AbA–BcB–AbA–CaC–AbA–BcB-stacked 6-layer MoS₂ slab, atomic planes listed from the bottom, A/B/C for anions and a/b/c for cations; r²SCAN+rVV10 (remark: not checked against measurements); mean electrostatic potential at the atomic positions in layer 5 referenced to that in layer 4 (bottom layer counted first): -55.6 mV; sheet density of electrons donated by layer 4 to layer 5 above: 1.78 ×10¹² cm⁻²; mean electrostatic potential at the atomic positions in layer 6 referenced to that in layer 5 (bottom layer counted first): -62.3 mV; sheet density of electrons donated by layer 5 to layer 6 above: 1.82 ×10¹² cm⁻²